DFT results

1. AsCu3 in No. 221: rev-vdW-DF2 bulk modulus 125 GPa
2. GaFeMnMo in No. 216: vdW-DF-C09 elastic constant C44 136.6 GPa, Poisson's ratio (Hill average) 0.304, longitudinal speed of sound in a polycrystal 6.695 km/s, transverse speed of sound in a polycrystal 3.554 km/s, elastic Debye temperature 512.2 K
3. C10H6Cl2N2S2 in No. 2, pressurized to 1 GPa: optB88-vdW electron effective mass 0.86 electron masses
4. TiTaIrCo5 in Pmm2: DFT-HSE06 volume 11.9 Å³ per atom
5. BiS in P-3m1, +1.2% shear strain between [1-100] and [0001]: rev-vdW-DF2 energy relative to the unstrained cell 0.288 meV/atom, shear stress 0.275 GPa
6. FeCu3S4 in No. 121: PBEsol+DMFT largest lasting moment of a d shell in the paramagnet 1.691 μB, largest instantaneous moment of a d shell 2.357 μB, mass enhancement of the quasiparticles 2.459
7. PbBPO5 in P3121, +2.4% biaxial strain in the (10-10) plane: DFT-HSE06 onset of strong absorption (10 per μm) 6.313 eV, reflectance at 589 nm 8.242 %, refractive index at 589 nm 1.805, extinction coefficient at 589 nm 0.000, refractive index at 193 nm 2.367, extinction coefficient at 193 nm 0.194
8. CsGeBiI6 in No. 149: mBEEF calculated smallest direct gap 2.801 eV
9. ordered Ba0.75Sr0.25PdTe in No. 5, -0.75% isotropic strain within the (010) plane: DFT-r2SCAN lattice constant a 6.484 Å, lattice constant b 16.41 Å, lattice constant c 6.485 Å, density 6.909 g/cm³, mean distance to the nearest neighbour 2.951 Å, shortest distance from Te to its first shell of neighbours 2.680 Å
10. C3H20N4S10 in No. 42, pressurized to 1.5 GPa: vdW-DF2 calculated band gap 1.47 eV
11. graphite (C) in No. 194, [11-20], [0001] shear strain component = +1.5%: rVV10 calculated band gap 0.00 eV; vs lab value: unstrained C (graphite, P63/mmc): band gap 0.0 eV (0 K)
12. Co2TaMg in No. 225, keeping the MgZrCo2 lattice: PBEsol+DMFT largest lasting moment of a d shell in the paramagnet 0.421 μB, largest instantaneous moment of a d shell 1.457 μB, mass enhancement of the quasiparticles 1.773
13. CuScBaSe3 in No. 63, -1.5% strain applied along the [100] axis: DFT-r2SCAN calculated band gap 0.82 eV
14. YNi3Al2 in Cmmm: DFT-r2SCAN volume 14.7 Å³ per atom
15. Ag2BaSiTe3Se in No. 35: MACE-MPA-0+D3(BJ) (machine-learned potential) (remark: without LO-TO splitting) highest zone-center phonon 377 cm⁻¹
16. EuAgTeF in P4/nmm: DFT-PBEsol formation energy -1.89 eV per atom